{"formula": "Mg₂Cd₂STe₃", "sg": "Cm", "xc": "HSE06 hybrid DFT", "calculated smallest direct gap [eV]": 2.049, "hole mass (harmonic mean over directions) [m_e]": 0.377}
{"formula": "CsMgN3O6", "sg": "R3", "xc": "r2SCAN+D4", "lowest optical phonon at the zone centre (negative if imaginary) [cm⁻¹]": 86.70, "mean electronic relative permittivity": 2.745, "long-wavelength refractive index (mean over directions)": 1.657, "birefringence (extraordinary less ordinary index)": -0.040}
{"formula": "GeZr₂TiO₈", "sg": "Cmm2", "xc": "evGW0@r2SCAN", "calculated band gap [eV]": 4.26}
{"formula": "Bi2AsPSe8", "sg": "P1", "xc": "DFT-LDA", "remark": "doubtful", "volume [Å³/atom]": 25.6}